DFT results

Formula	Space group	Functional	Result
Fe₂Co₃Ge	P3̄m1	r2SCAN	N_3d(EF) of Fe in states/(eV·Fe atom) 0.19; N_3d(EF) of Co in states/(eV·Co atom) 0.12; N_4s(EF) of Ge in states/(eV·Ge atom) 0.037; N_4p(EF) of Ge in states/(eV·Ge atom) 0.21
LaMgPdGa₂	Imm2	r2SCAN	N_5d(EF) of La in states/(eV·La atom) 0.78; N_4f(EF) of La in states/(eV·La atom) 0.084; N_4d(EF) of Pd in states/(eV·Pd atom) 0.18; N_4s(EF) of Ga in states/(eV·Ga atom) 0.038; N_4p(EF) of Ga in states/(eV·Ga atom) 0.39
LaRuP	P2₁3	r2SCAN	N_5d(EF) of La in states/(eV·La atom) 0.34; N_4f(EF) of La in states/(eV·La atom) 0.050; N_4d(EF) of Ru in states/(eV·Ru atom) 0.49; N_3p(EF) of P in states/(eV·P atom) 0.19
Y₂AgGa	Fm3̄m	r2SCAN	N_4d(EF) of Y in states/(eV·Y atom) 0.91; N_4d(EF) of Ag in states/(eV·Ag atom) 0.064; N_4s(EF) of Ga in states/(eV·Ga atom) 0.034; N_4p(EF) of Ga in states/(eV·Ga atom) 0.12